Calculations on triclinic Ta3WC4 (P-1, triclinic) (C2/m ordering, 42% unlike pairs) with LDA+SOC yield a density of states N(E) averaged over approximately EF ± 0.4 eV of 0.334 states/eV per atom. Calculations on monoclinic SnGeSb4Te8 (C2/m, monoclinic) (-2.4% biaxial strain parallel to (100)) with DFT-PBE yield a density of states N(E) averaged over approximately EF ± 0.4 eV of 0.438 states/eV per atom, an E_strain of 6.776 meV per atom and an average in-plane stress (σxx + σyy)/2 (tensile > 0) of -1.403 GPa. Calculations on monoclinic Zr4Mo5Fe3 (C2/m, monoclinic) ([010] axis strained uniaxially by +2%) with PW91 yield a density of states N(E) averaged over approximately EF ± 0.4 eV of 1.040 states/eV per atom. With LAK, we obtain for cubic CsRbW4S12 (F-43m, cubic) a density of states N(E) averaged over approximately EF ± 0.4 eV of 0.449 states/eV per atom. With PBE+U, we obtain for cubic Mg2VO4 (Fd-3m, cubic) (AFM stacking of FM (001) layers) (remark: doubtful: the average over energy may be far from the value at the Fermi level itself, and can even change the other way) a density of states N(E) averaged over approximately EF ± 0.4 eV of 0.375 states/eV per atom. Calculations on orthorhombic HfW2TiO8 (Cmm2, orthorhombic) with DFT-PBE yield a density of states N(E) averaged over approximately EF ± 0.4 eV of 0.448 states/eV per atom. With PBE+U, we obtain for rhombohedral Li2Ni3SbO8 (R-3m, rhombohedral) a density of states N(E) averaged over approximately EF ± 0.4 eV of 0.301 states/eV per atom, a spin polarization P close to the Fermi level of 99.99 % and a highest spin magnetic moment among all atomic sites of 1.324 μB. Calculations on MoCu5 (R-3c) with DFT (r2SCAN) yield a density of states N(E) averaged over approximately EF ± 0.4 eV of 0.735 states/eV per atom.